Simulation summary

r2SCAN meta-GGA run on CaMgPt2Ga2 (P-3m1) finished: E_form = -0.89 eV atom⁻¹
r2SCAN meta-GGA run on FeCoSb6 (C2/m) finished: E_form = -0.04 eV atom⁻¹
r2SCAN+rVV10 run on BaRuSb2 (Cmcm) finished: E_form = -0.64 eV atom⁻¹
r2SCAN+rVV10 run on CsYTe4 (P4/nbm) finished: E_form = -1.13 eV atom⁻¹
r2SCAN+rVV10 run on RbZn2NpBr8 (R-3) finished: E_form = -1.45 eV atom⁻¹
r2SCAN meta-GGA run on BaNi9P5 (P6_3/mmc) finished: E_form = -0.72 eV atom⁻¹
r2SCAN meta-GGA run on MgHfPd6 (P4/mmm) finished: E_form = -0.70 eV atom⁻¹
r2SCAN meta-GGA run on PtRhO2 (R-3m) finished: E_form = -0.71 eV atom⁻¹
r2SCAN+rVV10 run on Cs3Ho2YS6 (C2/m) finished: E_form = -2.18 eV atom⁻¹
r2SCAN meta-GGA run on Sr2MnPd4As3 (P-4m2) finished: E_form = -0.79 eV atom⁻¹
r2SCAN+rVV10 run on Hg2GaCl (P2_1/m) finished: E_form = -0.36 eV atom⁻¹
r2SCAN meta-GGA run on Ca3AgGa2 (P4/mmm) finished: E_form = -0.41 eV atom⁻¹